monoclinic calcium ruthenium silicide (Ca2RuSi2) in C2/m, monoclinic, (010) face, d_slab = 4.3 Å / DFT (r2SCAN) / surface energy σ 1.22 J/m2
TiTaC in P3m1, (11-20) surface, 4.6 Å film / optB88-vdW (remark: doubtful: it includes the strain energy of another functional's geometry) / surface energy σ 3.22 J/m2
tetragonal calcium beryllium nitride (CaBe2N2) in I4/mcm, tetragonal, (100) face, d_slab = 11.1 Å / DFT (PBEsol) / surface energy σ 2.59 J/m2
tetragonal ruthenium niobium oxide (RuNbO4) in P-42_1m, tetragonal, (100) face, d_slab = 9.6 Å / hybrid DFT (HSE06) (remark: doubtful: it includes the strain energy of another functional's geometry) / surface energy σ 1.10 J/m2
tetragonal ordered Zr0.8Ti0.2C in I4/mmm, tetragonal, (110) face, d_slab = 6.9 Å / DFT (r2SCAN) / surface energy σ 1.66 J/m2
tetragonal Ag2KSbSe4 in I-42m, tetragonal, (100) face, d_slab = 17.5 Å / DFT (r2SCAN) (remark: doubtful: the cells may differ in a second way, such as a distortion that only some of them made, so their differences needn't come from the stated change) / surface energy σ 0.14 J/m2
orthorhombic scandium nickel phosphide (ScNiP) in Pnma, orthorhombic, (010) face, d_slab = 7.4 Å / DFT (PBEsol) / surface energy σ 2.17 J/m2
tetragonal Fe-Rh-Al compound FeRh2Al3 in P4/mmm, tetragonal, (110) face, d_slab = 8.3 Å / PET-OMat-S (machine-learned potential) / surface energy σ 1.93 J/m2
BaAu2GaSi in P4/nmm, (100) surface, 9.1 Å film / DFT (PBEsol) / surface energy σ 0.85 J/m2
cubic cobalt gallium germanide (CoGaGe) in F-43m, cubic, (110) face, d_slab = 7.9 Å / DFT (PBEsol) / surface energy σ 1.38 J/m2
RbNbAsO5Cl in P4/nmm, (100) surface, 6.7 Å film / hybrid DFT (HSE06) / surface energy σ 0.35 J/m2
monoclinic thallium indium selenide (TlInSe) in C2/m, monoclinic, (100) face, d_slab = 21.6 Å / DFT (PBEsol) / surface energy σ 0.27 J/m2